DFT results

Co2PdNb4Se12 (C2/m); r2SCAN+SOC (remark: The undoped crystal's own electrons and holes change the coefficient by 10 μV/K or more up to 10²⁰ per cm³ at 300 K, up to 10²¹ at 600 K and up to 10²¹ at 900 K, and the second set's often at heavier doping and lower temperature too. Those values, of which some even have their sign reversed, hang on the overlap, and on giving electrons and holes the same relaxation time. r2SCAN can close a real gap); Seebeck coefficient α (undoped, direction of maximum σ, T = 900 K) -14 uV/K; intrinsic thermopower along the second most conductive direction at room temperature -16 uV/K; intrinsic thermopower along the second most conductive direction at 600 K 22 uV/K; intrinsic thermopower along the second most conductive direction at 900 K 55 uV/K
AgAsS (Pnma); HSE06+SOC; undoped Seebeck coefficient at room temperature -78 uV/K
TlC3H2Se (P-1); HSE06+SOC; intrinsic thermopower along the third most conductive direction at 900 K -35 uV/K
SrPt4P6 (C2/c); r2SCAN+SOC (remark: The undoped crystal's own electrons and holes change the coefficient by 10 μV/K or more up to 10¹⁸ per cm³ at 600 K and up to 10¹⁹ at 900 K, and the second set's often at heavier doping and lower temperature too. Those values, of which some even have their sign reversed, hang on the gap, and on giving electrons and holes the same relaxation time. r2SCAN usually makes a gap too narrow. HSE06 gives these bands a gap of 0.84 eV); intrinsic thermopower along the second most conductive direction at 600 K -1 uV/K; intrinsic thermopower along the second most conductive direction at 900 K -1 uV/K
marcasite-type FeSe2 (Pnnm); HSE06+SOC; undoped Seebeck coefficient at 900 K 182 uV/K
Ca2Sc2Si2O (I4/mmm); HSE06+SOC; undoped Seebeck coefficient at room temperature -18 uV/K; undoped Seebeck coefficient at 600 K 5 uV/K; undoped Seebeck coefficient at 900 K 17 uV/K
LaPdP (P63/mmc); HSE06+SOC; Sa (undoped, 600 K) -8 uV/K
Ba2ZnHfS5 (Cmc21); r2SCAN+SOC (remark: The undoped crystal's own electrons and holes change the coefficient by 10 μV/K or more up to 10¹⁸ per cm³ at 900 K, and the second set's often at heavier doping and lower temperature too. Those values hang on the gap, and on giving electrons and holes the same relaxation time. r2SCAN usually makes a gap too narrow. HSE06 gives these bands a gap of 1.90 eV); Sa (undoped, 600 K) -885 uV/K; undoped thermopower at 600 K with ∇T along b 407 uV/K; c-axis Seebeck coefficient αc (undoped, T = 600 K) -438 uV/K
GeSbS (Pnna); HSE06+SOC; Sa (undoped, 900 K) -694 uV/K; undoped thermopower at 900 K with ∇T along b -654 uV/K; c-axis Seebeck coefficient αc (undoped, T = 900 K) -777 uV/K
AgCuHgSiS4 (I-4); HSE06+SOC; undoped Seebeck coefficient at 900 K -565 uV/K
β-K2Te2; HSE06+SOC; c-axis Seebeck coefficient αc (undoped, T = 600 K) -442 uV/K; c-axis Seebeck coefficient αc (undoped, T = 900 K) -332 uV/K
CuTe2Br (P21/c); HSE06+SOC; intrinsic thermopower along the third most conductive direction at 900 K -8 uV/K
HgCd4Te5 (R3m); r2SCAN+SOC (remark: The undoped crystal's own electrons and holes change the coefficient by 10 μV/K or more up to 10¹⁸ per cm³ at 600 K and up to 10¹⁹ at 900 K, and the second set's often at heavier doping and lower temperature too. Those values, of which some even have their sign reversed, hang on the gap, and on giving electrons and holes the same relaxation time. r2SCAN usually makes a gap too narrow. HSE06 gives these bands a gap of 0.75 eV); c-axis Seebeck coefficient αc (undoped, T = 300 K) -673 uV/K; c-axis Seebeck coefficient αc (undoped, T = 600 K) -325 uV/K; c-axis Seebeck coefficient αc (undoped, T = 900 K) -210 uV/K
Zr2CuGe4 (Cmcm); r2SCAN+SOC (remark: The undoped crystal's own electrons and holes change the coefficient by 10 μV/K or more up to 10²¹ per cm³ at 300 K, up to 10²¹ at 600 K and up to 10²¹ at 900 K, and the second set's often at heavier doping and lower temperature too. Those values hang on the overlap, and on giving electrons and holes the same relaxation time); undoped Seebeck coefficient at 600 K 9 uV/K; undoped Seebeck coefficient at 900 K 12 uV/K
BiInO4 (P2/c); HSE06+SOC; undoped Seebeck coefficient at 900 K -548 uV/K
CaTiS3 (Pnma); r2SCAN+SOC (remark: The undoped crystal's own electrons and holes change the coefficient by 10 μV/K or more up to 10¹⁸ per cm³ at 600 K and up to 10¹⁹ at 900 K, and the second set's often at heavier doping and lower temperature too. Those values, of which some even have their sign reversed, hang on the gap, and on giving electrons and holes the same relaxation time. r2SCAN usually makes a gap too narrow. HSE06 gives these bands a gap of 1.00 eV); undoped thermopower at 900 K with ∇T along b -63 uV/K
TaO2 (I41/a); HSE06+SOC; Sa (undoped, 600 K) -896 uV/K
Cd2SnSiAs4 (I-42m); HSE06+SOC; undoped Seebeck coefficient at room temperature -130 uV/K; undoped Seebeck coefficient at 600 K -106 uV/K; undoped Seebeck coefficient at 900 K -98 uV/K
Mg2Rh5AlB2 (P4/mbm); r2SCAN+SOC (remark: The undoped crystal's own electrons and holes change the coefficient by 10 μV/K or more up to 10²¹ per cm³ at 300 K, up to 10²¹ at 600 K and up to 10²¹ at 900 K, and the second set's often at heavier doping and lower temperature too. Those values hang on the overlap, and on giving electrons and holes the same relaxation time. r2SCAN can close a real gap); undoped Seebeck coefficient at room temperature 8 uV/K
Nb3Ru5B2 (P4/mbm); r2SCAN+SOC (remark: The undoped crystal's own electrons and holes change the coefficient by 10 μV/K or more up to 10²¹ per cm³ at 300 K, up to 10²¹ at 600 K and up to 10²¹ at 900 K, and the second set's often at heavier doping and lower temperature too. Those values hang on the overlap, and on giving electrons and holes the same relaxation time. r2SCAN can close a real gap); c-axis Seebeck coefficient αc (undoped, T = 300 K) -1 uV/K
Sr4BiAsO (I4mm); HSE06+SOC; undoped Seebeck coefficient at 600 K -95 uV/K; undoped Seebeck coefficient at 900 K -94 uV/K
MoNiP8 (P-31c); r2SCAN+SOC (remark: The undoped crystal's own electrons and holes change the coefficient by 10 μV/K or more up to 10²¹ per cm³ at 300 K, up to 10²¹ at 600 K and up to 10²¹ at 900 K, and the second set's often at heavier doping and lower temperature too. Those values hang on the overlap, and on giving electrons and holes the same relaxation time. r2SCAN can close a real gap); undoped Seebeck coefficient at 600 K 8 uV/K; undoped Seebeck coefficient at 900 K 13 uV/K
YCuW2O8 (P-1); r2SCAN+SOC (remark: The undoped crystal's own electrons and holes change the coefficient by 10 μV/K or more up to 10¹⁸ per cm³ at 900 K, and the second set's often at heavier doping and lower temperature too. Those values hang on the gap, and on giving electrons and holes the same relaxation time. r2SCAN usually makes a gap too narrow. HSE06 gives these bands a gap of 2.35 eV); intrinsic thermopower along the third most conductive direction at 600 K -14 uV/K
Cu2O (P21/m); HSE06+SOC; intrinsic thermopower along the third most conductive direction at room temperature 51 uV/K; intrinsic thermopower along the third most conductive direction at 600 K 51 uV/K; intrinsic thermopower along the third most conductive direction at 900 K 42 uV/K
TlScS2 (P63/mmc); HSE06+SOC; Sa (undoped, 600 K) 60 uV/K; c-axis Seebeck coefficient αc (undoped, T = 600 K) 969 uV/K
WMoSe4 (P-6m2); HSE06+SOC; Sa (undoped, 600 K) 19 uV/K
SrIrIn4 (Pmma); r2SCAN+SOC (remark: The undoped crystal's own electrons and holes change the coefficient by 10 μV/K or more up to 10²¹ per cm³ at 300 K, up to 10²¹ at 600 K and up to 10²¹ at 900 K, and the second set's often at heavier doping and lower temperature too. Those values hang on the overlap, and on giving electrons and holes the same relaxation time); undoped Seebeck coefficient at room temperature 2 uV/K; undoped Seebeck coefficient at 600 K 5 uV/K; undoped Seebeck coefficient at 900 K 7 uV/K
BiInS3 (Pnma); HSE06+SOC; undoped Seebeck coefficient at 900 K -553 uV/K
BaAgTeF (P4/nmm); r2SCAN+SOC; Sa (undoped, 900 K) -166 uV/K; c-axis Seebeck coefficient αc (undoped, T = 900 K) -1236 uV/K
Mg9Si5 (P63/m); HSE06+SOC; undoped Seebeck coefficient at 900 K -39 uV/K
SnNb2O6 (C2/c); r2SCAN+SOC; undoped Seebeck coefficient at 900 K 560 uV/K
orthorhombic BaPbO3; HSE06+SOC; c-axis Seebeck coefficient αc (undoped, T = 300 K) -138 uV/K; c-axis Seebeck coefficient αc (undoped, T = 600 K) -89 uV/K; c-axis Seebeck coefficient αc (undoped, T = 900 K) -78 uV/K